Simulation summary

We ran r²SCAN on B<sub>2</sub>MgNi<sub>2</sub> in I4/mmm and found that its net moment is 0.00 μB per atom.

We ran r²SCAN on B<sub>2</sub>La<sub>3</sub>N<sub>3</sub> in P2/m and found that its density is 6.27 g/cm³ and its states at Fermi level is 0.20 per eV per atom.

We ran r²SCAN on Y2S in R-3m and found that its density is 4.47 g/cm³, its energy above competing phases is 42 meV/atom, its cohesive energy is 5.21 eV/atom and its states at Fermi level is 0.59 per eV per atom.

We ran PET-OMAD on AlMoSi in P3<sub>2</sub>12 and found that its rise of pressure for each kelvin at fixed volume and 300 K by a learned potential is 4.16 MPa/K.

When BrCl<sub>2</sub>CsSn in P2<sub>1</sub>/c is calculated with r2SCAN+rVV10, the density is 3.82 g/cm³, the energy above competing phases is 1 meV/atom and the cohesive energy is 3.27 eV/atom.

We ran r2SCAN+rVV10 on S<sub>2</sub>Se<sub>2</sub>SnZr in P-3m1 and found that its net moment is 0.00 μB per atom.

We ran HSE on H<sub>2</sub>NNa in C2/c and found that its computed band gap is 3.87 eV.

When PSi in Fm-3m is calculated with GGA-PBEsol, the density is 3.28 g/cm³ and the states at Fermi level is 0.28 per eV per atom. Experiment gives PSi (Cmc21) a density of 2.4 g/cm³ (powder).

When LaMgNSe in P3m1 is calculated with r²SCAN, the electronic permittivity is 5.88, the lowest optical vibration at Γ is 89 cm⁻¹ and the highest vibration at Γ, with the longitudinal shift is 644 cm⁻¹.

We ran r2SCAN+rVV10 on BBeHf in P6<sub>3</sub>/mmc and found that its volume is 11.2 Å³ per atom.

We ran r2SCAN+rVV10 on Ag<sub>2</sub>AsS<sub>4</sub>Tm in P1 and found that its energy of formation is -0.85 eV per atom.

When CaO<sub>6</sub>SrZr<sub>2</sub> in Pmn2<sub>1</sub> is calculated with r2SCAN, of the electrons alone, at long wavelengths, the refractive index is 2.064 and the birefringence is 0.012.

We ran r2SCAN+rVV10 on Cs<sub>2</sub>O<sub>3</sub>Pb<sub>2</sub> in Pmmn and found that its net moment is 0.00 μB per atom.

We ran PET-OMat, harmonic, on a structure that the potential relaxed and DFT didn't on BeH<sub>4</sub>Mo in I4<sub>1</sub>/amd (element: H) and found that its lowest optical phonon at Γ (negative if imaginary) by a learned potential is -467 cm⁻¹, its highest phonon at Γ without the LO shift by a learned potential is 1869 cm⁻¹, its lowest phonon among the waves that double the cell (negative if imaginary) by a learned potential is -478 cm⁻¹, its most imaginary phonon (negative, or 0 if there is none) by a learned potential is -478 cm⁻¹ and its top of the phonon spectrum by a learned potential is 1869 cm⁻¹.

We ran r2SCAN+rVV10 on Y4PtTe3 in Pm-3m and found that its volume is 27.8 Å³ per atom.

We ran HSE on Hg2O in Cmcm and found that its computed band gap is 1.15 eV.